* tetragonal Cu₂AgZn (space group P4mm): AM05 formation energy from the elements -0.01 eV/atom
* tetragonal LaYO₂H₂ (space group P-4m2), superlattice, 2/2 stacking: LDA formation energy from the elements -2.47 eV/atom
* In4AlP5 (space group Imm2): LDA formation energy from the elements -0.29 eV/atom
* Zr4CN2O (space group P2/m): LDA formation energy from the elements -2.12 eV/atom
* La4C4S3O (space group Cm): MACE-MPA-0+D3(BJ) (machine-learned potential) formation energy from the elements -1.33 eV/atom
* orthorhombic PtAu (space group Pmmn): RPA@r²SCAN formation energy from the elements 0.06 eV/atom
* orthorhombic La₃PAs₂ (space group Immm): MS1 formation energy from the elements -1.66 eV/atom
* tetragonal Ca₂LaNi (space group P4mm): PBEsol formation energy from the elements -0.05 eV/atom
* monoclinic Cs₃La₃S₃Te₂Se (space group Cm): PBEsol formation energy from the elements -1.73 eV/atom
* tetragonal SrNi₂As₂ (space group I4/mmm): PET-OMat-S (machine-learned potential) formation energy from the elements -0.66 eV/atom
* hexagonal ZrNi₂Cd₃ (space group P6/mmm): LDA formation energy from the elements 0.06 eV/atom
* HfSTe (space group P-6m2): rVV10 formation energy from the elements -0.99 eV/atom